Calculated properties

crystal  space group  case  theory  remark  result
WAs2  C2/m  (010) surface, 9.9 Å film  HSE06  -  D(E) averaged from about 0.2 eV below to about 0.2 eV above EF 0.232 states/eV per atom
Cd6STe5  P3m1  Bi substituting for Te (site 1 of 5), 1 in 15  r2SCAN  doubtful: the moment doesn't fit the electron count, so bands are partly filled on this k-mesh  total magnetic moment per cell 0.556 Bohr magnetons; largest on-site spin moment 0.145 Bohr magnetons
orthorhombic Y3Cu3Al2In  Amm2  -  optB88-vdW  doubtful: it includes the strain energy of another functional's geometry  excess enthalpy over a mechanical mixture of P-62m YCuIn and P-62m YCuAl 1.261 meV atom⁻¹
Cu2ZnGeS2Te2  Fmm2  Bi substituting for Ge, 1 in 4  PBEsol  -  substitutional energy 0.46 eV
monoclinic PbCdSn2Te4 (010)  C2/m  4.4 Å film  PBEsol  -  electron affinity (EA) 3.77 eV
tetragonal Sc6ZnIn  P4/mmm  B_i^{0} center, 32-atom cell  r2SCAN  doubtful: the cell, or its vacuum, may be too small for this result  D(E) averaged from about 0.4 eV below to about 0.4 eV above EF 1.088 states/eV per atom
Y2CS  P63/mmc  Si substituting for C, 1 in 8  GAM  -  theoretical E_LUMO − E_HOMO 0.000 eV
trigonal KAgSiF6  P312  O_i^{0} center, 27-atom cell  HSE06  -  total magnetic moment per cell 2 Bohr magnetons; largest on-site spin moment 1.136 Bohr magnetons